{"formula": "a free-standing (112) film of 8 cation layers cut from tetragonal (P42/nmc) HfO2", "case": "indexed on a 3.6 × 3.6 × 5.2 Å cell, with 1 HF taken up on each face per 36 Å² cell", "xc": "r2SCAN on r2SCAN+rVV10 geometries", "remark": "not checked against measurements; it may have no barrier to the lower form; sensitive to the arrangement of H; only metastable", "magnitude of the difference between its faces' vacuum levels [eV]": 0.00}
{"formula": "isolated TiO2(112) slab of 6 cation layers cleaved from bulk anatase (I41/amd)", "case": "with 2 H2O taken up on each face per 29 Å² cell", "xc": "PBEsol on r2SCAN+rVV10 geometries", "remark": "not checked against measurements; sensitive to the arrangement of H", "magnitude of the difference between its faces' vacuum levels [eV]": 0.01}
{"formula": "slab model of the monoclinic ZrO2 (001) surface (P21/c, free-standing, 6 cation layers)", "case": "with 2 HF taken up on each face per 27 Å² cell", "xc": "PBEsol on r2SCAN+rVV10 geometries", "remark": "not checked against measurements; sensitive to the arrangement of H", "magnitude of the difference between its faces' vacuum levels [eV]": 0.00}
{"formula": "free-standing (001) slab of tetragonal (P42/nmc) Hf0.5Zr0.5O2 with 6 cation layers", "case": "indexed on a 3.6 × 3.6 × 5.2 Å cell, Hf and Zr in alternate planes, with 1 H2O taken up on each face per 26 Å² cell", "xc": "HSE06 on r2SCAN+rVV10 geometries", "remark": "not checked against measurements; the film left that phase as it relaxed, and what it became depends on the search; sensitive to the arrangement of H", "magnitude of the difference between its faces' vacuum levels [eV]": 0.20}
{"formula": "free-standing β-Ga2O3 (-201) slab (C2/m phase) with 6 cation layers", "case": "indexed on a 12.2 × 3.0 × 5.8 Å cell, 2×1 cell, with 2 HCl taken up on each face per 45 Å² cell", "xc": "r2SCAN+rVV10", "remark": "not checked against measurements; sensitive to the arrangement of H", "magnitude of the difference between its faces' vacuum levels [eV]": 0.00, "change in ionisation energy from the bare film (from the bulk band edge, mean of both faces) [eV]": 0.36}
{"formula": "free-standing θ-Al2O3(100) slab (C2/m) with 6 cation layers", "case": "indexed on a 11.8 × 2.9 × 5.6 Å cell, 2×1 cell, with 2 × (O replaced by NH) on each face per 33 Å² cell", "xc": "LDA on r2SCAN+rVV10 geometries", "remark": "not checked against measurements; sensitive to the arrangement of H", "magnitude of the difference between its faces' vacuum levels [eV]": 0.00}
{"formula": "(11-20) slab in vacuum with 10 cation layers cleaved from bulk wurtzite GaN (space group P6_3mc)", "case": "with 1 H2O taken up on each face per 29 Å² cell", "xc": "PBEsol on r2SCAN+rVV10 geometries", "remark": "not checked against measurements; sensitive to the arrangement of H", "magnitude of the difference between its faces' vacuum levels [eV]": 0.00}
{"formula": "freestanding (111) film of cubic-phase CeO2 (fluorite, space group Fm-3m) with a thickness of 5 cation layers", "case": "with 1 H2O taken up on each face per 51 Å² cell", "xc": "r2SCAN on r2SCAN+rVV10 geometries", "remark": "not checked against measurements; sensitive to the arrangement of H", "magnitude of the difference between its faces' vacuum levels [eV]": 0.01}